titanium(IV) oxide (TiO2) in P6_222, No. 180
functional: GFN1-xTB (tight binding)
E − E(P3121): 0.00 meV atom⁻¹